zirconium nitride Zr3N (space group R-3c), -2.25% biaxial strain parallel to (0001), zero out-of-plane strain by r2SCAN meta-GGA -> DOS(E_F) 0.770 states/eV per atom, elastic strain energy 20.11 meV atom⁻¹, direction-averaged in-plane stress σ_ip (positive for tension) -8.175 GPa
beryllium lead arsenide BePbAs2 (space group R3m) by DFT (PBE) -> DOS(E_F) 0.113 states/eV per atom
intermetallic AuCuPd (space group P2/m) by DFT (PBE) -> DOS(E_F) 0.323 states/eV per atom
vacancy-ordered double perovskite MoRb2Cl6 by WC -> DOS(E_F) 0.946 states/eV per atom, spin polarisation in the vicinity of the Fermi level 100 %, maximum site-projected spin moment 1.484 Bohr magnetons
WReS2Se2 (space group P3m1) by DFT (PBEsol) -> DOS(E_F) 0.521 states/eV per atom
delta′-Ti2N (space group I41/amd) by r2SCAN meta-GGA -> DOS(E_F) 0.409 states/eV per atom
Fe (space group Fm-3m) by DFT-LDA -> DOS(E_F) 1.565 states/eV per atom, average band velocity magnitude at E_F 3.976 10⁵ m/s, G_VRH 203.3 GPa, Young's modulus (Voigt–Reuss–Hill average) 509.8 GPa, elastic constant C11 510.8 GPa, elastic constant C12 261.9 GPa [observed: Fe (Im-3m): shear modulus = 80.26 GPa (298 K), Young's modulus = 207 GPa (annealed)]
zirconium sulfide Zr3S (space group R-3c) by DFT (PBEsol) -> DOS(E_F) 0.534 states/eV per atom
intermetallic PbIn9 (space group C2), lattice parameters set to PbSn9 values by DFT (PBEsol) (remark: doubtful) -> DOS(E_F) 0.486 states/eV per atom
VN (space group P4/nmm) by DFT (PBE) -> DOS(E_F) 0.769 states/eV per atom, average band velocity magnitude at E_F 4.528 10⁵ m/s, energy relative to the rock-salt phase -16.15 meV atom⁻¹
PdPbBi (space group I4mm), +1.5% biaxial strain in the (001) plane, other dimensions held by optB88-vdW -> DOS(E_F) 0.443 states/eV per atom, average band velocity magnitude at E_F 8.261 10⁵ m/s, elastic strain energy 3.940 meV atom⁻¹, direction-averaged in-plane stress σ_ip (positive for tension) 1.524 GPa
tungsten phosphide WP (space group P-6m2) by DFT (PBEsol) -> DOS(E_F) 0.370 states/eV per atom, average band velocity magnitude at E_F 6.995 10⁵ m/s
silver arsenide Ag5As (space group R32), under biaxial strain of -1.6% in the (0001) plane by DFT (PBEsol) -> DOS(E_F) 0.351 states/eV per atom, elastic strain energy 4.216 meV atom⁻¹, direction-averaged in-plane stress σ_ip (positive for tension) -2.591 GPa
ruthenium molybdenum phosphide RuMoP (space group P-62m), lattice parameters set to ZrMoP values by DFT (PBE) -> DOS(E_F) 1.098 states/eV per atom, spin polarisation in the vicinity of the Fermi level -24.59 %, maximum site-projected spin moment 0.410 Bohr magnetons
ordered Si0.5Ge0.5 (space group Fm-3m) by RPBE -> DOS(E_F) 0.465 states/eV per atom, average band velocity magnitude at E_F 13.77 10⁵ m/s
α-Sn (space group Fd-3m) by WC -> DOS(E_F) 0.078 states/eV per atom